## orthorhombic LaTiO3 in Pnma, +2.25% shear strain between [010] and [001]
GGA-PBEsol results
calculated band gap: 0.00 eV
experimental value: unstrained LaTiO3 (orthorhombic perovskite, Pnma): band gap 0.2 eV (Mott gap)

## HfZrNb4Mo2C6 in Pm
GGA-PBEsol results
energy of formation: -0.51 eV per atom